Crystal, Symmetry, Case, Functional, Remark, Result
HfW2TaC4, C2/m, on the lattice of TiW2TaC4, SOGGA, -, density of states within about 0.2 eV of the Fermi level 0.253 states/eV per atom
Co₅IrWTa, Amm2, -, r2SCAN+rVV10, -, volume 12 Å³/atom
MnYC₂, Cmcm, magnetic configuration: parallel, DFT-PBEsol, -, density of states within about 0.4 eV of the Fermi level 0.438 states/eV per atom; spin polarisation near the Fermi level -8.69 %; largest spin moment on one atom 1.485 μB
PbMgSSe, R3m, uniaxial strain ε = -1.2% along [0001], DFT-PBEsol, doubtful, mean electronic relative permittivity 10.15; long-wavelength refractive index (mean over directions) 3.187
Ni₂PtFe₂Mn, C2/m, -, DFT (LDA), -, net magnetic moment 1.5 μB/atom
Ga₄Zn₃Sr₂Si, P-4m2, -, DFT-PBEsol, -, density of states within about 0.2 eV of the Fermi level 0.293 states/eV per atom
GeSiCSn, Pmm2, -, DFT (r2SCAN), -, volume 18 Å³/atom
potassium tetratitanate (K₂Ti₄O₉), C2/m, -, hybrid DFT (HSE06), -, shortest distance from K to its first shell of neighbours 2.690 Å; longest distance from K to its first shell of neighbours 3.520 Å
NbIr₂Ge₂, I4/mmm, -, PET-OMat-S (machine-learned potential), without LO-TO splitting, highest zone-center phonon frequency 346 cm-1
YAgTeSe, P2/m, -, PET-MAD-S 1.6 (machine-learned potential), -, formation energy -1.2 eV/atom
Al₄IrCeSi₂, P4/mmm, -, DFT (LDA), -, net magnetic moment 0.0 μB/atom
Ag₃Cu₃La₂Sr, P-62m, uniaxial strain ε = +0.8% along [11-20], DFT (r2SCAN), -, "density of states within about 0.2 eV of the Fermi level 0.623 states/eV per atom; energy relative to the unstrained cell 0.208 meV/atom; uniaxial stress, positive in tension 0.307 GPa"